PET-OMat-S (machine-learned potential) gives Nb₄TaIr₁₁ (Ama2, #40) (long dopant–dopant distance) a pair binding energy (negative = bound) of 0.081 eV.
DFT (PBEsol) gives an ultrathin sheet of zirconium tungstate an IP of 8.9 eV.
DFT (PBEsol) gives the (010) surface of KSnH (P2₁/m, #11) (9.2-Å-thick slab) a CBM depth below vacuum of 2.8 eV.
r2SCAN meta-GGA gives V₄InC₂Sb (P-6m2, #187) a DOS near E_F (about ±0.4 eV) of 0.733 states/eV per atom.